Calculated properties

Task: estimate the HSE06 result for the (100) surface of Y2Cu2O5 [C2/m] (22.9 Å film) (remark: doubtful).
Answer: vacuum work function 4.92 eV

Q: What does PBEsol give for a neutral O vacancy in Sc3CuO [Cmcm] (30-atom cell)?
A: The DOS within ~0.4 eV of EF is 0.887 states/eV per atom.

Task: estimate the PBEsol result for a Pb_Mg center in tetragonal Ca2MgPt4Al3 [P-4m2] (substitution level 1/4) (remark: doubtful: it relaxed to a cell whose proportions differ from the given one's by over 8%).
Answer: substitution energy 1.36 eV

Task: estimate the r²SCAN+SOC result for Ta substituting for Sc in ScNi2Al2 [P4/nmm] (1 in 8).
Answer: DOS within ~0.4 eV of EF 0.629 states/eV per atom

Task: estimate the r2SCAN result for the (110) tetragonal MgScZr surface [I4mm] (film 11.3 angstroms in thickness).
Answer: DOS within ~0.2 eV of EF 1.059 states/eV per atom

Task: estimate the PBEsol result for the (101) tetragonal SrCoZnP surface [P4/nmm] (film 3.5 angstroms in thickness).
Answer: largest single-site spin moment (m_max) 0.005 Bohr magnetons

Task: estimate the PBEsol result for the (101) tetragonal Ta4VMn5 surface [P4/mmm] (film 5.9 angstroms in thickness).
Answer: specific surface energy 3.71 J/m²

Q: What does HSE06 give for the (100) tetragonal NiCu2Al surface [I-4m2] (film 3.6 angstroms in thickness) (remark: doubtful: it includes the strain energy of another functional's geometry)?
A: The specific surface energy is 1.65 J/m².

Q: What does HSEsol give for monoclinic GeSbSe [C2/m]?
A: The calculated E_gap is 0.57 eV.

Task: estimate the r²SCAN+D3(BJ)+SOC result for the (001) tetragonal SnGe2 surface [I4_1/amd] (slab thickness 18.0 Å, H-passivated) (remark: doubtful: it includes the strain energy of another functional's geometry).
Answer: E_surf with the bulk solid and H2 molecules as reference states 0.585 J/m²

Q: What does HISS give for the (010) monoclinic TiWO5 surface [Cm] (film 5.7 angstroms in thickness)?
A: The ionization energy is 8.56 eV.

Task: estimate the r2SCAN result for rhombohedral Sc4Rh2CoZn [R-3m].
Answer: lattice parameter along the a axis 4.537 angstrom and cell length c 22.36 angstrom

Q: What does PBEsol give for the (010) monoclinic Cs2TiF4Cl2 surface [C2/m] (film 13.7 angstroms in thickness)?
A: The specific surface energy is 0.12 J/m².

Task: estimate the vdW-DF-C09 result for a neutral Si_Ge center (site 5 of 5) in trigonal ordered Si0.5Ge0.3125Sn0.1875 [P3m1] (64 atoms per supercell, pure elements as reference) (remark: doubtful: it includes the strain energy of another functional's geometry).
Answer: formation energy E_f 0.02 eV

Q: What does HSE06 give for a Mn_Mo center (next to 6 Ge and 4 Si) in monoclinic WMo2Ge3Si3 [Cm] (substitution level 1/6) (remark: doubtful)?
A: The substitution energy is 2.16 eV.

Task: estimate the HSE06 result for a (11-20) film of Mn3N (about 8 Å thick, with Re for the outermost Mn).
Answer: DOS within ~0.2 eV of EF 0.607 states/eV per atom

Task: estimate the PBEsol+DMFT result for tetragonal MoCo8 [I4/mmm].
Answer: largest long-lived d-shell local moment in the paramagnetic state 0.644 Bohr magnetons and max. instantaneous d moment 1.795 Bohr magnetons

Q: What does MS-PBEl give for orthorhombic Os3O6Br5Cl [Fmm2] (remark: doubtful: it includes the strain energy of another functional's geometry)?
A: The E_form is -0.43 eV per atom.

Q: What does r2SCAN give for the (100) surface of Ca3Pd2Au7 [C2/m] (4.5 Å film)?
A: The specific surface energy is 0.92 J/m².

Q: What does OFR2 give for the (110) orthorhombic Pd3Te2 surface [Cmcm] (film 11.1 angstroms in thickness) (remark: doubtful: it includes the strain energy of another functional's geometry)?
A: The specific surface energy is 0.75 J/m².

Q: What does r2SCAN give for monoclinic PdCo3SiGe3 [Cm]?
A: The E_form is -0.12 eV per atom.

Task: estimate the PBEsol result for tetragonal FeCo4Al5 [P4/mmm].
Answer: magnetization M 0.03 μB per atom

Task: estimate the HSE06 result for a neutral S_Au center in tetragonal AuCu2GaS4 [I-42m] (32-atom simulation cell).
Answer: DOS within ~0.4 eV of EF 0.455 states/eV per atom

Task: estimate the PBEsol result for a neutral V_Ru center in tetragonal ScRuFe2C [P4/mmm] (30 atoms per supercell, pure elements as reference).
Answer: formation energy E_f 0.73 eV

Task: estimate the r2SCAN result for the (001) surface of MnNiP [P4/nmm] (11.6 Å film).
Answer: magnetization M 1.32 μB per atom

Task: estimate the LDA result for a neutral C_i center in hexagonal trinickel carbide [P6_322] (24-atom simulation cell).
Answer: DOS within ~0.4 eV of EF 0.542 states/eV per atom

Q: What does PBEsol+DMFT give for the (100) orthorhombic Fe3PtNi2 surface [Pmma] (film 3.6 angstroms in thickness)?
A: The largest long-lived d-shell local moment in the paramagnetic state is 2.795 Bohr magnetons and the max. instantaneous d moment is 2.931 Bohr magnetons.

Task: estimate the PBEsol result for Ca2LaYAl4Si4 [C2/m].
Answer: average volume per atom 21.3 Å³/atom

Q: What does BEEF-vdW give for tetragonal Ca2AuZn4Si3 [P-4m2]?
A: The DOS within ~0.4 eV of EF is 0.262 states/eV per atom.

Task: estimate the MS0 result for a Ge_O center in zircon scandium orthovanadate (substitution level 1/24).
Answer: net spin magnetization integrated over the cell 2 Bohr magnetons and largest single-site spin moment (m_max) 0.901 Bohr magnetons

Q: What does PET-OMat-S (machine-learned potential) give for a neutral Cs-on-K antisite in CsKIn2Pb2 [P4mm] (24-atom cell, from the pure elements)?
A: The formation energy E_f is -0.06 eV.

Task: estimate the r2SCAN result for Nb2V2CN3 [P3m1].
Answer: DOS within ~0.4 eV of EF 0.390 states/eV per atom